DFT results

r²SCAN+rVV10 gives Pnma LaFeO3(100) deposited on Pnma CaSnO3(100) a W_sep of 3.01 J m-2, a d_min (film–substrate) of 2.01 Å and an interfacial dipole of -0.187 eV. r²SCAN+rVV10 gives I-42d CuAlS2(101) on P42/mnm TiO2(110) a W_sep of 0.455 J m-2, a d_min (film–substrate) of 1.82 Å and an interfacial dipole of 0.682 eV. r²SCAN+rVV10 predicts that Fm-3m LiF(100) deposited on Fm-3m Li2O(111), coincidence cell 2 has a W_sep of 0.533 J m-2, a d_min (film–substrate) of 1.95 Å and an interfacial dipole of 0.300 eV. r²SCAN+rVV10 predicts that P6_3/mmc GaS(0001) deposited on P6_3/mmc Sc2O2S(0001), coincidence cell 2 has a W_sep of 0.265 J m-2, a d_min (film–substrate) of 3.11 Å and an interfacial dipole of -0.0316 eV.